HSE06 on r2SCAN geometries predicts that an O atom (bonded to 3 In and 1 Ga at 1.87 to 2.33 Å) in InGaZnO₄ quenched into the amorphous state at 270 K ps⁻¹ (pristine structure from quench run 3) (remark: such values missed their lab check; a learned potential made the glass) has a NQCC C_Q for ¹⁷O of 2.78 MHz.
DD-PBE0 on HSE06 geometries gives a vacant Ga site paired with H at an interstitial site in wurtzite gallium nitride (P6₃mc) (charge +1, spin 3/2, about Cs symmetry, nucleus: N with 4 Ga at 1.94 to 1.96 Å, 2.99 Å from the atom with the most spin, mean of 4 alike) (remark: a state with opposed spins is lower; the ground state is unsure) an a_iso(¹⁴N) of 1.36 MHz, a ¹⁴N anisotropic hyperfine constant b (A∥ = a + 2b) of 0.89 MHz, a ¹⁴N nuclear quadrupole coupling constant of 0.22 MHz and a site spin magnetisation (Voronoi-cell integration) of 0.046 electrons.
DD-PBE0 on HSE06 geometries predicts that substitutional Sn paired with H at an interstitial site in c-silicon (charge 0, spin 1/2, about C3v symmetry, nucleus: Sn with 4 Si at 2.55 to 2.83 Å, part of the defect and with the most spin) (remark: this charge is never the stable one; sensitive to the k-mesh; the isotropic part lacks core polarization) has an isotropic ¹¹⁹Sn hyperfine coupling constant A_iso of -1308 MHz and an A_dip(¹¹⁹Sn) (A∥ = A_iso + 2A_dip) of -244 MHz.
HSE06 on r2SCAN geometries gives a Zn atom (bonded to 4 O; 3.89 Å from the defect) at an O vacancy (charge 0; the missing O was bonded to 3 In; nearest metals In at 1.8 Å, In at 1.9 Å, In at 2.5 Å, In at 3.2 Å and Zn at 3.5 Å) in a-InGaZnO (In:Ga:Zn = 2:1:2) (remark: such values missed their lab check; a learned potential made the glass) an electric quadrupole interaction constant C_Q(⁶⁷Zn) of 25.3 MHz.
DD-r2SCAN gives H at an interstitial site paired with an O interstitial in alpha-quartz silica (P3₂21) (lowest-energy structure taken separately for each charge) (remark: not checked against measurements) an Ω_rel for q = +1 with EF at the valence-band maximum of 10.4 Å³, a relaxation volume of the defect with charge +1, electron chemical potential at the CBM of 31.1 Å³, a dE_f/dε_∥ ((001) biaxial strain, tension positive, charge state +1, EF = E_VBM) of -42 meV/%, a rate of change of the formation energy with uniaxial-stress tensile strain along [100], q = +1, Fermi energy at the valence band edge, lowest value over orientations of -25 meV/% and a formation energy change per unit tensile strain under [100] uniaxial stress, highest value over orientations, q = +1, EF at the valence band maximum of -4 meV/%.
scalar-relativistic r2SCAN predicts that the isolated neutral Ba–Pb diatomic system (lowest-energy state found, classical scattering from the repulsive branch, Pb incident on Ba at rest, as a function of laboratory energy) (remark: not checked against measurements) has a nuclear stopping cross section per target atom at a projectile energy of 251 eV of 783 eV Å², a nuclear stopping cross section per target atom at a projectile energy of 753 eV of 1490 eV Å², a nuclear stopping cross section per target atom at a projectile energy of 2509 eV of 2870 eV Å² and a nuclear stopping cross section per target atom at a projectile energy of 7526 eV of 4790 eV Å².
DFT-r2SCAN predicts that a Ga atom (bonded to 4 O at 1.80 to 1.91 Å) in amorphous In-Ga-Zn oxide (In:Ga:Zn = 4:1:1) (defect-free, quenched sample 1) (remark: such values missed their lab check; a learned potential made the glass) has a ⁷¹Ga quadrupolar coupling constant C_Q of 24.3 MHz and a η (EFG) of 0.36.
DD-PBE0 on r2SCAN geometries gives one In atom inserted into an a-C:H network containing 36% hydrogen (EF = Eg/2 above the VBM) (remark: not checked against measurements; the glass is a bond-switching model; the cell was lower at charge 0, which isn't counted) a thermodynamically stable charge state of 1 e.
rev-vdW-DF2 predicts that the reaction Ir(acac)(CO)2* → Ir(acac)(CO)* + CO* on Ir(111) precovered with 6.2 CH3 per nm² (1.61 nm² cell, acac: acetylacetonate) has an iridium-carbon distance in the activated complex (bond being broken) of 2.62 Å, an imaginary frequency of the transition state (magnitude, rigid slab) of 73 1/cm, a net atomic Bader charges summed over the adsorbate in the transition state of -0.24 e and a ZPE correction to Ea,fwd of -0.02 eV.
harmonic transition-state theory on r2SCAN+rVV10//rev-vdW-DF2 predicts that *CHCHCHCHCH + *O → *CHCHCHCHC + *OH on W(110) (remark: the same calculation in rev-vdW-DF2 missed its lab check on barriers) has a log10 of the site-normalized forward rate constant in s⁻¹ at unit coverages, 200 °C of 0.3, a log10 of the site-normalized forward rate constant in s⁻¹ at unit coverages, 300 °C of 2.5, a log10 of the site-normalized forward rate constant in s⁻¹ at unit coverages, 400 °C of 4.1 and a base-10 logarithm of the per-site reverse rate constant in s⁻¹ at 300 °C and unit coverages of 9.0.
PBE0-D3(BJ) predicts that the gas-phase reaction Bi(OtBu)3 + HF → BiF(OtBu)2 + tBuOH (remark: not checked against measurements) has a molar enthalpy of reaction, Δ_rH_m, at 298 K of -41.0 kJ/mol and an entropy of reaction, ΔS_rxn (T = 298 K, P = 1 bar) of 44 J/(mol K).
harmonic transition-state theory on optB88-vdW//rev-vdW-DF2 gives the elementary step CH₃NH₂* + * → CH₂NH₂* + H* on RuAl(100) with Al termination (remark: the same calculation in rev-vdW-DF2 missed its lab check on barriers) a base-10 logarithm of the per-site reverse rate constant in s⁻¹ at 300 °C and unit coverages of -0.9 and a log10 of the reaction probability per gas-surface collision at 300 °C of -7.1.
DFT-PBEsol predicts that P substituting for Sc at the coincidence interface of Al₃Sc(111) with Ti-terminated TiN(111) (0.87 nm² of interface per solute atom, surface cell ratio 1:4, relative rotation 0°, residual TiN strain -3.4% / -3.4%) (remark: the same calculation in r2SCAN missed its lab check; an idealized interface, with no sites tried inside the TiN; the conductor would break within itself first) has a ΔW_sep per solute atom (Rice-Wang), solute on the TiN fracture surface, negative for embrittlement of -0.09 eV.
HSE06 on r2SCAN geometries gives an O atom (bonded to 2 In and 1 Ga; 3.02 Å from the defect) at interstitial H (charge -1; as a hydroxyl; nearest metals In at 2.6 Å, In at 2.6 Å, In at 2.8 Å, In at 2.9 Å and In at 3.0 Å) in a-InGaZnO (In:Ga:Zn = 10:1:1) (remark: such values missed their lab check; a learned potential made the glass; it may ionize in a larger cell; metals trap two of the electrons, and in HSE06 such forms are almost never as stable as charge +1; includes a lasting rearrangement of the glass) a NQCC C_Q for ¹⁷O of 3.81 MHz.
r2SCAN-D4//ωB97X-D3(BJ) predicts that the reaction SiFClI(g) + e⁻ → SiFCl⁻(g) + I(g) (remark: not checked against measurements) has a thermochemical reaction threshold ΔE(0 K) of 0.68 eV.
LC-ωPBE-D3(BJ)/SMD//B3LYP-D4 gives the aqueous cleavage of the Ge-Ge bond of GeH2(GeH3)-GeH3 (a cluster model of germanium) by water (helped by F⁻) (3 further explicit waters, etchant at 1 mol/L, direct path with no adduct) (remark: this method missed its lab check) a relative Gibbs energy of the pre-reactive complex (25 °C, separated reactants as zero) of 25.0 kJ/mol, a free energy at 25 °C of the bond-cleaved intermediate with a new group on the centre, relative to the isolated reactants of 158.2 kJ/mol, a free energy of the second transition state (2 hydrogen transfers) with respect to the isolated reactants at 25 °C of 162.2 kJ/mol and a relative Gibbs energy of the post-reaction complex (25 °C, separated reactants as zero) of 49.5 kJ/mol.
r2SCAN+rVV10 predicts that Au adatom on freestanding h-BN monolayer with one B vacancy and 3 O substituents on its rim (remark: this method missed its lab check) has an adsorption energy at the most stable site, relative to the isolated atom (positive = bound) of 0.55 eV, a penetration transition-state energy vs. free atom of 2.67 eV, a most favourable site energy per Au atom relative to bulk Au of 3.27 eV, an energy at the through-sheet saddle point with respect to bulk gold of 6.49 eV, a lowest-energy-site energy with respect to an adatom on the pristine monolayer of -0.01 eV and an energy of the penetration transition state referenced to the adatom on the pristine sheet of 3.22 eV.
r2SCAN+rVV10 predicts that a freestanding (111)-oriented ZrO₂ thin film 5 cation layers thick, cut from the ferroelectric orthorhombic Pca2_1 phase (polar axis ∥ c, surface O-to-F exchange (2 F per O) at a coverage of 2 exchanged O per 46 Å² on each face) (remark: not checked against measurements; it may have no barrier to the lower form; only metastable) has a layer-resolved ECoN, cation layer 1 from the positive (P+) polar surface of 5.7, a layer-resolved ECoN, cation layer 2 from the positive (P+) polar surface of 6.2, a layer-resolved ECoN, cation layer 3 from the positive (P+) polar surface of 6.4, a layer-resolved ECoN, cation layer 4 from the positive (P+) polar surface of 6.4 and a layer-resolved ECoN, cation layer 5 from the positive (P+) polar surface of 5.9.
DD-RSH-CAM gives F at an interstitial site in ceria (CeO₂) (Fm-3m) (remark: a lower state may be missing; this method missed its lab check) a lowest stable defect charge state of -1 e.
r2SCAN-D4//ωB97X-D3(BJ) predicts that the gas-phase dissociation Hguan → guan + H (parent molecule: N,N'-diisopropyl-N'',N''-dimethylguanidine, guan: the neutral radical of the N,N'-diisopropyl-2-dimethylamidoguanidinato ligand) (remark: not checked against measurements) has a 0 K bond dissociation energy of 3.89 eV.
r2SCAN+rVV10//rev-vdW-DF2 gives the reaction Al(CH3)2* + MoO2F2* → Al(CH3)2F* + MoO2F* on Mo(110) (remark: this method puts whole depositions too far uphill; a pose with a barely broken bond is lower) a surface reaction energy ΔE, each adsorbate in its own cell of -0.73 eV.
harmonic transition-state theory on RPBE//rev-vdW-DF2 predicts that the reaction Ti(cyclo[CCHCHCHCH])Cl3* → TiCl3* + cyclo[CCHCHCHCH]* on Si-terminated C54-TiSi2(111) (remark: the surface itself rearranges) has a base-10 logarithm of the per-site reverse rate constant in s⁻¹ at 300 °C and unit coverages of 5.7.
HSE06 on r2SCAN+rVV10 geometries predicts that polar orthorhombic HfO₂ (space group Pca2₁) (in-plane lattice fixed to the polar phase's (001) plane at +2% biaxial strain, most stable orientation of this phase) (remark: not checked against measurements) has an offset of the highest occupied level from that of the polar Pca2_1 film, aligned at the anions of -0.03 eV and a conduction band minimum relative to that of the polar Pca21 film (aligned at the anions) of -0.06 eV.
harmonic transition-state theory on RPBE//rev-vdW-DF2 gives CCHCHCHC* → CHCHCHC* + C* on Al/Sc-terminated Al₃Sc(111) a log₁₀ of the forward rate constant kf (s⁻¹) at 200 °C of -2.8, a log₁₀ of the forward rate constant kf (s⁻¹) at 300 °C of 0.0 and a log₁₀ of the forward rate constant kf (s⁻¹) at 400 °C of 1.9.